Mg₃Zr₂TaZn₃Sn₃ (space group P1̄), ordered P1̄ structure with 56% unlike-atom pairs
functional: PBEsol
mean atomic volume: 18.7 Å³ per atom

ordered Si₁.₅Ge₀.₅C (space group C222), at a pressure of 9 GPa
functional: r2SCAN
mean atomic volume: 12.6 Å³ per atom

SnGe (space group P63mc)
functional: LDA
mean atomic volume: 27.6 Å³ per atom

Ag6ZnGa (space group P4/mmm)
functional: r2SCAN
mean atomic volume: 16.7 Å³ per atom